Within transition-state theory on optB88-vdW//r²SCAN+rVV10 (no better than guessing on published processes), the initial uptake of MoOCl4 with no inhibitor on TiN(111), with a full layer of NH in the places of the next N versus amorphous SiO2 with 4.1 OH per nm² (precursor at 10 Pa) (remark: r2SCAN+rVV10 missed its lab check on sticking probabilities; first steps on ideal surfaces, not a film's selectivity; one patch of a glass that a learned potential made; the slab has a lower form; this approach missed its lab check on selectivity; uptake on NH-covered TiN may be too high) is found to have an uptake rate ratio, NH-covered TiN versus SiO₂ (log10), at 250 °C of 1.1, an uptake rate ratio, NH-covered TiN versus SiO₂ (log10), at 400 °C of 1.9 and an uptake rate ratio, NH-covered TiN versus SiO₂ (log10), at 550 °C of 1.9.